Relaxed structures from a DFT study of these cases:
- C on O's site with added H near the interface of amorphous Al2O3 on amorphous InGa3Zn2O8
- C on O's site near the interface of amorphous Al2O3 on amorphous InGa3Zn2O8

They can include metastable forms and reference structures, such as a clean host or a free molecule. Learned potentials proposed many of the starting structures, and made any amorphous part.

A periodic cell (Al52CGa30HIn10O157Zn20, net moment 1 μB), relaxed in r2SCAN:
271
Lattice="11 0 0 0 11 0 0 0 25.3497" pbc="T T T"
Ga 8.345 3.929 0.216
O 7.852 9.38 0.216
O 0.263 9.911 0.28
In 2.489 3.918 0.426
Zn 7.564 0.329 0.709
Zn 3.562 0.71 0.683
O 5.589 7.21 0.717
Ga 5.524 5.246 0.938
Ga 9.57 9.097 0.928
Ga 3.424 7.359 0.983
O 3.668 5.485 1.14
O 8.93 5.492 1.139
O 5.763 3.205 1.188
In 10.97 6.202 1.249
O 1.502 7.739 1.183
O 8.964 2.852 1.594
O 2.959 2.318 1.682
Zn 10.915 2.87 1.714
O 3.274 10.133 1.726
O 0.341 0.988 1.76
Zn 1.427 9.726 1.901
O 8.984 10.566 2.124
O 6.279 0.373 2.178
O 0.761 4.483 2.335
O 9.875 7.816 2.34
Ga 6.056 2.119 2.599
O 6.02 5.535 2.764
Zn 8.301 6.45 2.753
O 3.927 7.852 2.75
O 7.253 8.043 3.066
Ga 10.286 0.375 3.177
Zn 8.69 3.751 3.241
Ga 5.621 7.318 3.276
Ga 3.849 9.902 3.442
Ga 2.833 2.044 3.469
In 7.299 10.05 3.481
O 0.4 9.854 3.623
O 4.667 2.573 3.845
O 7.306 2.5 3.907
Zn 4.798 4.603 3.878
O 0.982 6.754 3.863
Ga 10.734 8.092 3.971
O 2.864 0.377 4.138
Ga 1.284 4.854 4.074
O 10.061 1.905 4.252
O 8.751 5.301 4.286
Zn 2.831 7.166 4.305
O 5.424 9.816 4.383
O 1.765 2.988 4.587
O 3.136 5.239 4.638
O 8.739 10.726 4.885
O 2.97 8.944 5.028
O 5.168 7.269 5.114
Ga 8.373 1.585 5.168
Zn 1.626 10.373 5.171
Ga 5.553 2.502 5.524
O 5.971 4.309 5.585
O 10.104 8.046 5.666
Zn 10.783 2.951 5.844
O 0.58 4.772 5.839
O 6.711 1.17 6.025
Ga 4.638 8.896 5.952
In 7.883 5.057 6.214
Zn 4.868 5.888 6.35
O 8.819 2.933 6.451
In 2.497 3.899 6.519
O 4.115 2.475 6.699
Zn 10.855 6.404 6.653
In 9.238 9.645 6.69
O 0.672 10.314 6.788
O 4.613 10.497 6.978
O 7.195 9.222 7.205
Ga 6.399 10.864 7.314
O 1.036 2.522 7.436
O 9.262 5.822 7.485
O 6.377 6.096 7.586
O 1.381 7.137 7.637
O 3.708 5.141 7.685
O 4.264 8.124 7.761
Zn 1.52 0.645 7.917
O 8.946 0.337 8.002
Ga 0.954 8.838 7.962
Ga 4.537 1.981 8.406
In 8.153 2.294 8.437
O 6.228 1.235 8.617
O 10.174 9.013 8.584
Zn 3.014 6.736 8.71
In 6.25 7.883 8.739
Ga 3.947 9.847 8.666
O 3.279 0.779 8.909
Ga 5.54 4.905 8.888
O 7.22 4.081 9.001
O 2.136 9.605 9.112
Ga 0.451 2.852 9.204
Zn 8.905 5.207 9.258
O 9.723 3.314 9.503
O 0.348 0.938 9.633
O 4.604 3.374 9.598
O 5.572 9.752 9.641
Ga 9.722 10.957 9.711
O 1.673 4.14 9.764
O 4.877 6.365 9.874
O 7.841 7.301 9.952
Ga 9.545 7.968 9.982
O 10.227 6.332 10.344
Zn 6.461 0.345 10.437
O 8.329 1.07 10.466
Zn 2.293 0.218 10.571
Ga 3.182 3.436 10.748
O 2.365 7.04 10.817
O 9.765 9.534 11.041
In 0.87 5.511 11.252
C 2.159 1.968 11.508
O 3.268 9.813 11.491
H 1.297 2.659 11.617
In 9.155 2.655 11.642
Zn 7.672 6.3 11.667
Ga 4.209 6.529 11.653
O 5.463 1.004 11.964
O 10.854 3.757 12.031
O 3.541 4.77 11.984
O 8.081 4.481 12.099
Ga 2.194 8.486 12.127
O 5.925 6.974 12.307
Zn 4.676 10.316 12.59
O 10.173 1.067 12.818
Ga 1.017 1.11 12.926
O 0.507 8.145 12.931
Ga 9.802 9.073 12.857
O 8.394 7.843 12.956
O 3.464 7.562 13.145
Ga 6.128 1.94 13.353
O 0.927 5.524 13.395
O 1.612 10.532 13.525
O 7.97 2.158 13.608
Ga 6.654 8.11 13.559
O 5.918 3.719 13.688
Zn 4.049 4.218 13.714
O 6.207 9.938 13.746
Al 0.136 3.994 13.8
Al 7.789 4.105 13.802
O 1.207 2.579 14.008
Al 0.718 6.98 14.297
O 9.631 9.991 14.44
Ga 9.357 0.945 14.559
O 9.505 4.054 14.567
O 7.44 5.602 14.782
O 5.421 1.352 15.039
Al 3.707 7.496 14.954
O 4.146 5.69 15.068
O 5.754 7.572 15.136
O 3.403 9.304 15.194
Al 1.962 10.353 15.2
O 10.293 7.221 15.271
Al 6.335 10.839 15.301
O 3.231 3.401 15.44
O 2.043 6.835 15.404
Al 5.831 5.744 15.654
Al 8.751 6.438 15.711
O 7.947 0.356 15.838
Al 1.431 2.449 15.785
O 0.784 4.225 15.833
Al 2.471 5.094 15.845
O 10.461 1.865 15.891
Al 9.934 8.936 15.897
O 2.253 0.892 16
Al 4.735 2.684 16.12
O 8.268 8.17 16.102
O 0.628 9.57 16.104
Al 9.81 3.551 16.357
O 5.795 4.086 16.492
O 5.739 9.773 16.541
Al 6.604 8.181 16.76
O 8.104 2.841 16.938
O 8.99 5.152 16.93
Al 4.078 9.34 16.853
O 4.068 7.612 17.045
O 6.689 6.335 17.2
Al 7.983 1.172 17.436
Al 7.324 4.378 17.377
O 4.33 1.902 17.617
O 2.598 5.238 17.598
O 1.572 2.532 17.742
O 2.87 10.178 17.681
Al 1.123 9.578 17.835
Al 2.696 1.003 17.902
Al 2.876 6.913 18.144
O 10.358 3.452 18.189
O 10.239 9.078 18.203
O 6.566 0.593 18.321
O 1.442 7.915 18.274
Al 1.23 4.296 18.359
O 9.385 0.784 18.45
Al 10.943 1.781 18.52
O 6.902 8.513 18.483
O 0.914 0.202 18.589
O 0.167 5.703 18.602
Al 7.297 6.804 18.946
Al 9.511 5.026 18.966
Al 10.787 7.409 18.99
O 7.558 4.737 19.097
O 9.037 6.825 19.104
Al 5.166 1.539 19.187
Al 6.421 10.042 19.401
Al 9.5 10.244 19.367
O 4.746 9.338 19.599
O 3.428 0.935 19.655
O 3.513 6.759 19.764
O 5.996 2.881 20.123
O 1.942 4.22 20.071
O 6.005 6.415 20.095
O 0.508 1.905 20.237
O 8.004 10.097 20.237
Al 1.028 0.159 20.481
Al 6.185 4.672 20.527
O 5.731 0.434 20.609
Al 4.942 7.814 20.604
O 2.137 9.741 20.587
O 9.84 4.678 20.693
O 0.22 7.48 20.709
Al 3.826 10.464 20.664
Al 2.991 5.474 20.827
O 10.478 10.348 20.797
Al 1.356 3.013 21.253
O 4.422 4.586 21.392
Al 6.61 1.779 21.476
Al 1.77 8.146 21.537
Al 0.098 5.808 21.563
O 6.291 8.598 21.555
O 1.86 6.243 21.932
O 3.641 8.2 21.861
Al 7.654 9.566 21.895
O 8.291 2.336 21.956
O 7.231 4.869 22.028
Al 8.903 4.183 22.14
O 1.059 0.42 22.276
O 2.743 2.437 22.252
O 0.491 3.983 22.407
O 3.961 10.917 22.481
Al 10.673 10.19 22.605
Al 4.181 3.381 22.665
O 9.145 9.059 22.725
O 7.147 0.111 22.831
O 5.67 2.441 22.839
O 9.837 6.022 22.796
Al 2.537 0.818 23.048
O 0.871 8.841 23.039
Al 6.622 5.78 23.431
O 5.048 6.399 23.419
Al 8.497 1.375 23.461
Al 4.265 7.924 23.462
Al 5.422 10.818 23.526
Al 9.302 7.476 23.557
O 9.993 0.485 23.884
O 9.291 3.737 23.928
O 7.623 7.126 24.028
Al 0.057 3.976 24.077
O 5.446 9.15 24.12
O 4.079 3.497 24.423
O 2.942 8.042 24.623
O 2.125 0.565 24.704
Al 5.731 2.596 24.766
O 6.678 4.598 24.815
Al 1.112 8.409 24.783
O 5.131 0.873 24.903
O 7.547 1.916 24.864
O 0.94 5.18 24.998
O 10.319 7.717 24.996
O 0.535 2.611 25.094
Al 6.634 8.214 25.061
Al 0.419 0.768 25.243

A periodic cell (Al52CGa30HIn10O157Zn20, charge +1), relaxed in r2SCAN:
271
Lattice="11 0 0 0 11 0 0 0 25.3497" pbc="T T T"
Ga 8.341 3.887 0.225
O 7.807 9.372 0.231
O 0.257 9.903 0.278
In 2.512 3.902 0.416
Zn 7.432 0.325 0.71
Zn 3.588 0.666 0.694
O 5.601 7.167 0.749
Ga 9.543 9.112 0.897
Ga 5.519 5.237 1.05
O 8.874 5.473 1.143
Ga 3.413 7.331 1.065
O 3.652 5.46 1.185
In 10.91 6.195 1.199
O 1.476 7.72 1.215
O 5.755 3.21 1.256
O 9.001 2.825 1.601
O 2.97 2.293 1.689
Zn 10.947 2.89 1.666
O 0.334 0.996 1.75
O 3.261 10.119 1.797
Zn 1.414 9.697 1.888
O 8.924 10.558 2.123
O 6.21 0.399 2.244
O 0.702 4.524 2.342
O 9.797 7.803 2.288
Ga 5.974 2.147 2.705
Zn 8.206 6.401 2.736
O 5.913 5.532 2.924
O 3.885 7.795 2.867
Ga 10.217 0.421 3.118
Zn 8.724 3.646 3.276
O 7.203 7.964 3.255
Ga 2.768 2.031 3.469
Ga 3.81 9.864 3.523
In 7.228 10.007 3.455
Ga 5.548 7.301 3.551
O 0.315 9.862 3.573
Ga 10.624 8.112 3.908
O 7.24 2.538 3.982
O 4.578 2.581 3.972
O 0.888 6.78 3.985
Zn 4.715 4.609 4.069
Ga 1.168 4.86 4.091
O 2.879 0.394 4.219
O 9.924 1.865 4.276
O 8.679 5.242 4.276
O 5.388 9.702 4.443
Zn 2.741 7.172 4.48
O 1.659 2.979 4.553
O 3.013 5.226 4.803
O 8.566 10.716 4.916
O 2.953 8.958 5.12
Zn 1.518 10.307 5.053
Ga 8.191 1.535 5.236
O 5.028 7.178 5.381
O 9.901 8.115 5.568
Ga 5.321 2.417 5.718
Zn 10.786 2.8 5.804
O 5.773 4.232 5.834
O 0.397 4.727 5.829
O 6.518 1.109 6.134
In 7.798 4.949 6.147
Ga 4.643 8.934 6.113
O 8.724 2.881 6.502
Zn 10.693 6.46 6.458
In 2.329 3.995 6.558
In 8.815 9.505 6.627
Zn 4.733 5.829 6.733
O 0.932 10.657 6.791
O 3.857 2.398 6.916
O 6.778 9.136 7.018
Zn 2.482 0.766 7.239
O 4.342 10.529 7.156
O 1.103 2.436 7.345
O 1.173 7.422 7.262
O 9.127 5.882 7.396
Ga 6.196 10.875 7.594
O 6.364 5.943 7.789
Ga 0.816 9.121 7.761
O 8.586 0.182 8.006
O 3.246 5.297 7.951
O 4.243 8.122 8.011
O 10.037 9.072 8.436
In 8.171 2.252 8.474
Zn 2.584 7.124 8.527
O 6.145 1.447 8.722
Ga 4.416 2.067 8.733
In 6.233 7.87 8.773
Ga 0.577 2.589 9.106
Zn 9.185 5.087 9.107
Ga 3.902 9.792 9.104
O 3.22 0.755 9.161
O 1.989 9.334 9.172
Ga 6.02 4.878 9.276
O 9.904 3.238 9.432
O 5.837 9.948 9.399
O 7.55 4.007 9.461
O 4.668 3.623 9.593
Ga 9.617 10.89 9.62
O 0.206 0.844 9.666
O 1.69 3.898 9.884
Ga 9.565 7.982 9.883
Ga 3.324 4.856 9.996
O 7.832 7.436 9.982
O 4.974 6.197 10.111
O 10.169 6.31 10.325
O 8.328 1.076 10.449
Zn 1.725 10.827 10.415
Zn 6.467 0.429 10.523
O 2.198 6.694 10.509
O 3.795 9.252 11.035
O 9.867 9.516 10.955
In 0.706 5.262 11.211
In 9.092 2.643 11.614
Zn 8.053 6.381 11.707
Ga 2.414 8.201 11.725
H 3.117 1.163 11.856
O 5.426 0.947 12.02
O 3.594 4.853 11.951
Ga 4.666 6.4 11.968
C 2.248 0.552 12.124
O 10.984 3.437 12.099
O 8.331 4.546 12.169
O 6.302 6.928 12.454
Ga 0.828 1.739 12.566
Zn 4.548 10.233 12.618
O 10.149 1.008 12.835
Ga 10.001 9.203 12.801
O 0.803 8.342 12.851
O 3.61 7.531 13.027
O 8.65 7.914 12.963
Ga 6.141 1.947 13.342
O 0.652 5.625 13.263
O 2.634 10.728 13.271
O 7.983 2.194 13.579
O 5.959 3.756 13.583
Zn 4.034 4.114 13.638
Ga 6.923 8.188 13.646
O 6.312 9.952 13.729
Al 7.845 4.109 13.812
O 1.308 2.7 14.03
Al 0.186 4.077 13.969
Al 0.803 7.093 14.186
O 9.771 10.009 14.451
Ga 9.446 0.942 14.588
O 9.541 4.026 14.631
O 7.546 5.613 14.784
Al 3.821 7.491 14.881
O 5.503 1.377 15.048
O 4.261 5.691 14.983
Al 2.212 10.438 15.008
O 5.854 7.59 15.122
O 3.55 9.281 15.135
O 2.153 6.807 15.228
O 10.432 7.262 15.266
Al 6.419 10.854 15.273
O 3.327 3.425 15.427
Al 5.925 5.768 15.62
Al 8.885 6.445 15.687
O 8.028 0.388 15.826
Al 1.531 2.479 15.776
O 0.89 4.303 15.788
Al 2.592 5.128 15.817
O 2.361 0.92 15.932
O 10.552 1.889 15.911
Al 10.073 8.959 15.926
O 0.847 9.614 15.907
O 8.354 8.17 16.029
Al 4.824 2.708 16.115
Al 9.817 3.529 16.404
O 5.883 4.108 16.45
O 5.847 9.78 16.523
Al 6.713 8.186 16.743
Al 4.19 9.327 16.807
O 9.064 5.173 16.942
O 8.15 2.862 16.981
O 4.125 7.603 17.01
O 6.753 6.346 17.198
Al 8.034 1.182 17.441
Al 7.375 4.429 17.382
O 4.412 1.945 17.614
O 2.672 5.273 17.57
O 3.012 10.212 17.626
O 1.661 2.553 17.697
Al 1.271 9.625 17.669
Al 2.798 1.022 17.873
O 10.302 9.12 17.978
Al 2.949 6.94 18.14
O 10.448 3.465 18.176
O 1.513 7.966 18.19
O 6.624 0.601 18.318
Al 1.303 4.316 18.333
O 9.461 0.787 18.414
O 1.012 0.198 18.51
Al 0.027 1.776 18.466
O 6.985 8.529 18.466
O 0.244 5.728 18.56
Al 9.581 5.067 18.94
Al 10.881 7.435 18.919
Al 7.362 6.819 18.952
O 7.621 4.787 19.101
O 9.119 6.88 19.065
Al 5.238 1.561 19.184
Al 9.566 10.226 19.284
Al 6.485 10.046 19.394
O 3.501 0.951 19.633
O 4.815 9.341 19.607
O 3.543 6.78 19.772
O 6.059 2.905 20.124
O 1.982 4.225 20.055
O 6.055 6.439 20.098
O 0.585 1.88 20.184
O 8.084 10.107 20.207
Al 1.103 0.136 20.427
Al 6.233 4.695 20.541
O 5.794 0.451 20.61
O 0.307 7.499 20.643
Al 4.995 7.83 20.631
O 2.233 9.748 20.578
O 9.886 4.707 20.662
O 10.567 10.285 20.708
Al 3.909 10.495 20.655
Al 3.029 5.478 20.825
Al 1.382 3.007 21.227
O 4.458 4.588 21.394
Al 6.654 1.806 21.487
Al 0.134 5.836 21.524
Al 1.835 8.154 21.519
O 6.348 8.627 21.555
O 1.886 6.235 21.929
O 3.686 8.181 21.888
Al 7.71 9.596 21.873
O 8.336 2.345 21.971
O 7.272 4.873 22.043
Al 8.963 4.21 22.136
O 1.089 0.408 22.235
O 2.763 2.435 22.242
O 0.483 3.952 22.382
O 4.008 10.933 22.481
Al 10.723 10.176 22.553
Al 4.205 3.373 22.663
O 9.192 9.062 22.698
O 7.188 0.11 22.847
O 9.867 6.038 22.753
O 5.698 2.443 22.85
Al 2.558 0.807 23.032
O 0.917 8.834 23.027
O 5.075 6.386 23.436
Al 8.527 1.373 23.473
Al 6.639 5.742 23.467
Al 9.308 7.474 23.529
Al 4.263 7.893 23.504
Al 5.458 10.802 23.536
O 10.033 0.483 23.86
O 9.316 3.765 23.943
O 7.645 7.103 24.038
Al 0.084 3.959 24.061
O 5.441 9.132 24.14
O 4.085 3.466 24.426
O 2.152 0.534 24.695
O 2.949 8.01 24.679
Al 5.751 2.621 24.79
O 6.659 4.553 24.846
Al 1.121 8.392 24.781
O 5.193 0.856 24.937
O 7.572 1.929 24.881
O 0.948 5.165 24.997
O 10.322 7.715 24.971
O 0.577 2.597 25.076
Al 6.622 8.17 25.065
Al 0.436 0.752 25.22

A periodic cell (Al52CGa30HIn10O157Zn20, charge +1), relaxed in r2SCAN:
271
Lattice="11 0 0 0 11 0 0 0 25.3497" pbc="T T T"
Ga 8.363 3.895 0.224
O 7.839 9.381 0.246
O 0.282 9.908 0.28
In 2.528 3.913 0.425
Zn 7.518 0.347 0.708
Zn 3.603 0.674 0.702
O 5.605 7.191 0.74
Ga 9.579 9.108 0.907
Ga 5.539 5.241 1.012
Ga 3.442 7.352 1.041
O 5.778 3.212 1.231
O 3.678 5.475 1.174
O 8.925 5.464 1.158
In 10.959 6.198 1.215
O 1.508 7.727 1.205
O 9.015 2.822 1.599
O 2.989 2.303 1.686
Zn 10.961 2.884 1.675
O 3.304 10.073 1.729
O 0.368 0.996 1.766
Zn 1.442 9.713 1.9
O 8.984 10.57 2.126
O 6.258 0.41 2.201
O 0.76 4.504 2.33
O 9.846 7.806 2.3
Ga 6.018 2.15 2.676
Zn 8.275 6.405 2.755
O 3.914 7.799 2.849
O 5.97 5.518 2.868
Ga 10.279 0.408 3.155
O 7.245 7.974 3.181
Zn 8.741 3.677 3.26
In 7.272 10.011 3.4
Ga 2.806 2.045 3.472
Ga 5.599 7.288 3.457
Ga 3.847 9.842 3.465
O 0.375 9.856 3.6
O 4.622 2.591 3.928
Ga 10.686 8.112 3.921
O 7.285 2.539 3.954
Zn 4.739 4.628 4.01
O 0.93 6.765 3.953
O 2.895 0.365 4.111
Ga 1.23 4.84 4.08
O 9.974 1.857 4.314
O 8.729 5.244 4.305
O 5.435 9.735 4.378
Zn 2.771 7.181 4.459
O 1.71 2.965 4.588
O 3.052 5.237 4.768
O 8.564 10.711 4.908
O 3.003 8.965 5.114
Zn 1.634 10.379 5.113
Ga 8.238 1.548 5.216
O 5.137 7.189 5.291
O 9.892 8.03 5.556
Ga 5.362 2.473 5.669
O 5.841 4.282 5.749
O 0.424 4.707 5.796
Zn 10.713 2.875 5.888
Ga 4.746 8.928 6.021
O 6.581 1.2 6.134
In 7.815 4.948 6.174
Zn 10.644 6.364 6.447
O 8.746 2.855 6.552
In 2.338 3.977 6.573
Zn 4.77 5.863 6.633
In 8.858 9.482 6.581
O 0.494 10.478 6.608
O 3.922 2.531 6.832
O 4.533 10.556 7.029
O 6.83 9.117 7.064
O 1.133 7.28 7.26
O 9.153 5.775 7.478
Ga 6.336 10.908 7.503
O 0.988 2.578 7.555
Ga 0.675 8.957 7.645
Zn 1.457 0.713 7.728
O 3.328 5.349 7.848
O 6.357 5.955 7.78
O 4.239 8.107 7.843
O 8.443 0.117 8.013
In 8.128 2.198 8.529
Zn 2.597 7.15 8.504
O 9.944 8.972 8.454
Ga 4.347 2.02 8.556
Ga 3.846 9.906 8.667
O 6.065 1.338 8.763
In 6.155 7.878 8.778
O 2.03 9.424 8.802
O 3.067 0.787 9.015
Ga 5.946 4.838 9.196
Zn 9.18 4.976 9.196
O 0.145 0.573 9.395
Ga 0.654 2.751 9.439
O 7.473 3.968 9.419
O 4.586 3.555 9.537
O 9.837 3.104 9.57
O 1.519 4.532 9.571
O 5.514 9.805 9.59
Ga 9.505 10.769 9.629
Ga 3.31 4.866 9.86
Ga 9.439 7.925 9.913
O 7.702 7.441 10.046
O 4.861 6.166 10.055
Zn 1.663 10.842 10.274
O 10.015 6.28 10.444
O 8.245 0.953 10.504
Zn 6.304 0.322 10.559
O 2.124 7.048 10.56
O 9.826 9.439 11.002
In 0.768 5.545 11.24
O 2.952 9.865 11.237
C 1.242 2.495 11.318
H 2.231 2.933 11.477
In 9.208 2.509 11.655
Zn 8.022 6.281 11.743
O 0.233 3.469 11.933
O 3.468 4.911 11.91
Ga 4.572 6.44 11.911
Ga 2.242 8.326 11.903
O 5.256 0.985 12.065
O 8.42 4.428 12.16
O 6.237 6.859 12.443
Zn 3.875 10.82 12.641
Ga 1.046 1.219 12.795
O 10.207 0.966 12.876
Ga 9.899 9.114 12.86
O 3.637 7.67 12.971
O 8.597 7.809 13.012
O 0.673 8.28 12.98
O 0.573 5.589 13.3
Ga 6.158 1.878 13.369
O 5.999 3.702 13.538
O 2.1 10.894 13.5
O 7.998 2.092 13.581
Zn 4.105 4.14 13.563
Ga 6.847 8.216 13.571
O 6.531 10.005 13.746
Al 7.89 4.038 13.797
Al 0.252 3.976 13.942
O 1.289 2.548 14.032
Al 0.728 7.023 14.28
O 9.768 9.971 14.489
Ga 9.447 0.892 14.633
O 9.587 3.884 14.588
O 7.575 5.559 14.759
Al 3.831 7.521 14.845
O 4.274 5.697 14.906
O 5.524 1.344 15.075
O 5.849 7.589 15.092
O 3.51 9.318 15.123
O 2.174 6.795 15.188
Al 2.117 10.427 15.196
Al 6.479 10.824 15.288
O 3.36 3.408 15.375
O 10.408 7.232 15.385
Al 5.941 5.753 15.56
O 0.949 4.275 15.711
Al 8.827 6.456 15.736
Al 1.548 2.469 15.798
Al 2.632 5.108 15.777
O 8.065 0.357 15.897
O 2.39 0.934 16.039
O 10.566 1.841 15.966
Al 10.039 8.949 15.997
O 0.78 9.61 16.042
Al 4.827 2.684 16.118
O 8.339 8.18 16.087
Al 9.789 3.472 16.397
O 5.875 4.104 16.415
O 5.83 9.772 16.521
Al 6.683 8.181 16.742
Al 4.175 9.334 16.799
O 9.054 5.124 16.912
O 8.122 2.83 16.979
O 4.118 7.604 16.976
O 6.768 6.332 17.154
Al 7.362 4.406 17.364
Al 8.033 1.163 17.489
O 2.679 5.265 17.536
O 4.419 1.956 17.638
O 2.989 10.185 17.647
O 1.663 2.575 17.725
Al 1.25 9.603 17.784
Al 2.799 1.024 17.909
Al 2.959 6.927 18.124
O 10.299 9.102 18.079
O 10.425 3.45 18.167
O 1.512 7.928 18.219
O 6.614 0.574 18.339
Al 1.33 4.316 18.347
O 9.457 0.788 18.467
Al 0.023 1.779 18.484
O 6.953 8.501 18.474
O 1.013 0.21 18.553
O 0.246 5.702 18.565
Al 9.581 5.031 18.934
Al 7.359 6.796 18.939
Al 10.867 7.408 18.939
O 9.113 6.84 19.039
O 7.609 4.768 19.081
Al 5.242 1.546 19.203
Al 9.564 10.229 19.337
Al 6.475 10.021 19.416
O 4.8 9.334 19.608
O 3.504 0.939 19.651
O 3.565 6.764 19.751
O 6.068 2.889 20.134
O 2.006 4.229 20.059
O 6.061 6.423 20.094
O 0.583 1.901 20.206
O 8.075 10.084 20.224
Al 1.094 0.157 20.463
Al 6.236 4.681 20.541
O 5.793 0.436 20.628
Al 4.998 7.818 20.619
O 2.209 9.746 20.577
O 9.885 4.697 20.665
O 0.285 7.491 20.66
Al 3.897 10.474 20.671
Al 3.045 5.486 20.828
O 10.557 10.313 20.757
Al 1.402 3.019 21.238
O 4.47 4.588 21.394
Al 6.663 1.789 21.497
Al 0.137 5.825 21.536
Al 1.823 8.154 21.527
O 6.347 8.62 21.546
O 1.895 6.246 21.92
O 3.687 8.186 21.871
Al 7.708 9.585 21.892
O 8.345 2.343 21.967
O 7.279 4.874 22.04
Al 8.962 4.204 22.137
O 2.779 2.441 22.25
O 1.102 0.418 22.261
O 0.509 3.975 22.386
O 4.006 10.925 22.488
Al 10.726 10.185 22.586
Al 4.22 3.381 22.668
O 9.194 9.064 22.718
O 7.196 0.116 22.848
O 9.868 6.033 22.763
O 5.71 2.446 22.852
Al 2.573 0.819 23.049
O 0.919 8.837 23.032
O 5.088 6.395 23.419
Al 8.544 1.384 23.472
Al 6.656 5.76 23.457
Al 9.326 7.474 23.543
Al 4.283 7.906 23.486
Al 5.463 10.813 23.537
O 10.039 0.485 23.876
O 9.331 3.755 23.937
O 7.657 7.117 24.043
Al 0.098 3.964 24.065
O 5.466 9.14 24.128
O 4.105 3.487 24.427
O 2.166 0.548 24.707
O 2.966 8.018 24.655
Al 5.759 2.615 24.787
O 6.689 4.579 24.842
Al 1.144 8.399 24.785
O 5.186 0.869 24.924
O 7.586 1.938 24.874
O 0.968 5.17 24.994
O 10.345 7.716 24.979
O 0.581 2.6 25.08
Al 6.643 8.192 25.072
Al 0.455 0.758 25.236
